Simulation summary

P substituting for Si at the coincidence interface of tetragonal MoSi2(110) with Ti(0001) (most stable site, one solute atom per 0.71 nm², matched at 4:9 surface cells, rotated by 0.1°, Ti strained by 2.8% and 2.5%) was studied in r²SCAN (remark: an idealized interface, with no sites tried inside the Ti; a lower structure may exist; a lower, rearranged form isn't counted), where its shortest P-Ti distance from the solute equals 2.35 Å, its shortest P-Mo distance from the solute equals 2.39 Å, its shortest P-Si distance from the solute equals 2.46 Å and its site volume of the P solute from Voronoi tessellation equals 12.6 Å^3.